{"compound": "α-quartz SiO2(10-10) (7.6 vicinal silanols nm⁻²)", "system": "gain peak (mostly the O-H stretch of hydrogen-bonded OH bonded to Hf and Si; the higher in wavenumber of 2 such) in the infrared difference spectrum (after less before, reacting groups only, field normal to the surface, 20 cm-1 line width) of the step O-H* + HfCl4 → O-HfCl3* + HCl, 1.3 nm² cell", "method": "r2SCAN+rVV10", "remark": "not checked against measurements; the product may have lower forms", "per-cell gain in infrared absorption intensity, given as that of one equally tall line [km/mol]": 100}